Simulation summary

Fe2Ni4O11 (R3m) / r²SCAN+U / formation energy: -0.9 eV per atom
Cu2Te (P21/c) / r²SCAN+rVV10 / formation energy: -0.1 eV per atom; vs experimental value: Cu2Te (phase not stated): formation enthalpy -10 kcal/mol (298 K)
BaV2Sb2 (P4/mbm) / DFT-r2SCAN / formation energy: -0.5 eV per atom
AgTiNbO5 (P-1) / DFT-r2SCAN / formation energy: -2.6 eV per atom
SnPtO (P-1) / r²SCAN+rVV10 / formation energy: -1.1 eV per atom
Y2La3Si5 (Amm2) / DFT-r2SCAN / formation energy: -0.8 eV per atom
Cu3YO3 (Im-3) / DFT-r2SCAN / formation energy: -1.6 eV per atom
CoPrH (I41/amd) / DFT-r2SCAN / formation energy: -0.2 eV per atom
LaFeSiH (Pnma) / DFT-r2SCAN / formation energy: -0.4 eV per atom
CuNiPd3Se4 (P21) / DFT-r2SCAN / formation energy: -0.3 eV per atom
Ga2AlSbTe6 (P1), no spin / r²SCAN+rVV10 / formation energy: -0.3 eV per atom
Sr2LaSi (I4/mmm) / DFT-r2SCAN / formation energy: -0.2 eV per atom
Cu2WO6 (P21) / DFT-r2SCAN / formation energy: -1.3 eV per atom
Fe2Hf (I4/mmm) / DFT-r2SCAN / formation energy: 0.0 eV per atom
Zn4B6O13 (I-43m) / DFT-r2SCAN / formation energy: -2.3 eV per atom
WBe2C2 (P63/mmc) / DFT-r2SCAN / formation energy: -0.2 eV per atom
BeB2 (P63/mmc) / DFT-r2SCAN / formation energy: 0.1 eV per atom; vs experimental value: BeB2 (phase not stated): formation enthalpy -15.5 kcal/mol (298 K)
RuTlO3 (R-3) / DFT-r2SCAN / formation energy: -1.1 eV per atom
SrZnO (P4/nmm) / DFT-r2SCAN / formation energy: -1.9 eV per atom
AgTlF4 (P21/c) / DFT-r2SCAN / formation energy: -1.7 eV per atom
GaVTi2 (P4/mmm) / DFT-r2SCAN / formation energy: -0.3 eV per atom
Mn2BiSmSi2O10 (C2) / DFT-r2SCAN / formation energy: -2.6 eV per atom
NiBa2As2 (Immm) / DFT-r2SCAN / formation energy: -1.0 eV per atom
Nb2MoO6 (P21/c) / DFT-r2SCAN / formation energy: -2.5 eV per atom
GaGeF7 (P-1) / r²SCAN+rVV10 / formation energy: -2.7 eV per atom
BaSrRuNbO6 (Fddd) / DFT-r2SCAN / formation energy: -2.7 eV per atom
HfZn3 (Cmcm) / DFT-r2SCAN / formation energy: -0.2 eV per atom
RuCa3 (R-3c) / DFT-r2SCAN / formation energy: 0.2 eV per atom
TmSc3O6 (R3) / DFT-r2SCAN / formation energy: -3.9 eV per atom
BaSbS2F (Pnma) / HSE06+D3 / formation energy: -1.9 eV per atom
YSbSe4 (Pnma) / r²SCAN+rVV10 / formation energy: -1.0 eV per atom
TiLi2F6 (P-31c) / DFT-r2SCAN / formation energy: -3.4 eV per atom